| Crystal | Space group | Case | Functional | Remark | Result |
|---|---|---|---|---|---|
| In3Al2P2Sb3 | R3m, no. 160 | - | LDA | - | isotropic shear modulus μ (Hill approximation) 27.83 GPa; E_VRH 71.83 GPa; second-order elastic constant C11 96.26 GPa; second-order elastic constant C12 39.52 GPa; second-order elastic constant C13 32.93 GPa; second-order elastic constant C33 112.2 GPa |
| Mg4RhAu | P4/mmm, no. 123 | - | HSE06 | - | atomic volume 18 Å^3/atom |
| Y2Ir2Ag | Immm, no. 71 | - | PBEsol | - | atomic volume 20 Å^3/atom |
| SnGeSi | C2/m | -1.6% biaxial strain in the (100) plane | GFN1-xTB (tight binding) | - | ΔE vs. the undeformed cell 4.931 meV per atom; half-trace of the in-plane stress tensor (compression negative) -1.854 GPa |
| TiGeO4 | Cmmm, no. 65 | - | r²SCAN | - | density 5.144 g/cc; ⟨dNN⟩ 1.909 angstrom; a 6.388 angstrom; b lattice parameter 6.425 angstrom; unit-cell edge length c 2.902 angstrom; min. NN distance for Ti 1.934 angstrom |
| ScAlO3 | R-3, no. 148 | - | r²SCAN | without LO-TO splitting | ω_max(Γ) 710 cm^-1 |
| RbInO2 | R3m, no. 160 | - | mBJ | - | CBM effective mass 0.40 m₀ |
| Ta4Nb3 | I4/mmm, no. 139 | - | WC | - | N(E) within ~0.2 eV of EF 1.389 states/eV per atom |